With DFT (PBE), we obtain for Au1 Ge1 Li1 (space group F-43m, no. 216) a magnetic moment of 0.00 μB per atom. Calculations on Ga2 In1 Li2 (space group R-3m, no. 166) with DFT (PBE) yield a crystallographic density Dx of 4.73 g cm⁻³, a formation energy with respect to competing phases of 60 meV atom⁻¹, a cohesive energy Ec of 2.36 eV atom⁻¹ and a D(EF) of 0.31 per eV per atom. With linear response in r2SCAN, we obtain for Cd1 Tc1 Zr2 (space group P4/mmm, no. 123) an electron-phonon mass enhancement parameter λ at the r2SCAN level of 0.73. Calculations on N1 Na1 O1 Ti1 (space group Pmmn, no. 59) with r2SCAN, averaged at 300 K yield an average hole effective mass of 0.29 mₑ. Calculations on cubic perovskite CsCdF3 with r2SCAN meta-GGA yield a V/N of 18.0 Å³ per atom. Calculations on O6 Pb1 Sb1 Ta1 (space group P312, no. 149) with r2SCAN meta-GGA yield a crystallographic density Dx of 7.62 g cm⁻³, a formation energy with respect to competing phases of 51 meV atom⁻¹ and a cohesive energy Ec of 5.48 eV atom⁻¹. Calculations on GeAsTe3 (space group R-3) with r2SCAN+rVV10 yield a magnetic moment of 0.00 μB per atom. With r2SCAN+rVV10, we obtain for H6 La1 Na1 Rh1 (space group P42/mmc, no. 131) a spin polarization of the current (negative for minority spin) of 0.0 %, a root-mean-square Fermi speed ⟨v_F²⟩^(1/2) of 6.48 10⁵ m/s, a minimum directional plasma frequency of 0.86 eV, a ρ × λ of 94.8 10⁻¹⁶ Ω m², a ρλ along the best axis of 42.0 10⁻¹⁶ Ω m² and a resistivity × electron MFP, worst axis of 254.4 10⁻¹⁶ Ω m². With a learned potential, quasi-harmonic to first order, on a structure that the potential relaxed and DFT didn't, we obtain for Ga3 H1 Mo2 Ti3 (space group P63/mcm, no. 193) a MLIP-predicted CLTE at T = 300 K, averaged over the three axes of 11.2 ×10⁻⁶ K⁻¹, an average linear CTE (300–1000 K, MLIP) of 12.3 ×10⁻⁶ K⁻¹, a MLIP-predicted mode-averaged Gruneisen parameter at T = 300 K of 2.08, a thermal pressure coefficient at 300 K from a machine-learning potential of 5.34 MPa/K, a linear thermal expansion coefficient along the a axis at 300 K from a machine-learning potential of 10.4 ×10⁻⁶ K⁻¹ and a MLIP-predicted axial thermal expansion coefficient αb at 300 K of 10.4 ×10⁻⁶ K⁻¹. Calculations on Ti2TaB4 (space group Pmm2) with phonons alone in r2SCAN, at 300 K yield a r2SCAN electron mean free path at 300 K of 18.3 nm. With DFT (PBE), we obtain for Li4 Si1 (space group I4/mmm, no. 139) a magnetic moment of 0.00 μB per atom. Calculations on TlPm2I2 (space group R-3m) (wavelength: 530, thickness: 10) with r2SCAN, from the optical spectrum yield an intraband plasma energy ħω_p of 2.15 eV.